DFT results

formula & symmetry & system & theory & minimum direct G0W0 band gap (r2SCAN starting point) [eV] & offset of the smallest direct gap above the band gap in G0W0 starting from r2SCAN [eV] \\
\hline
tetragonal CsScI4 & I-4 & start: r²SCAN & G₀W₀@r2SCAN & 5.38 & 0.16 \\
tetragonal LiSrP & P4/nmm, no. 129 & start: r²SCAN & G₀W₀@r2SCAN & 1.94 & 0.00 \\
trigonal CaBeZnAs$_2$ & P3m1, no. 156 & - & G₀W₀@r2SCAN & 2.13 & 0.48 \\
monoclinic Ga3IrSeS2 & Cm & start: r²SCAN & G₀W₀@r2SCAN & 2.69 & 0.29 \\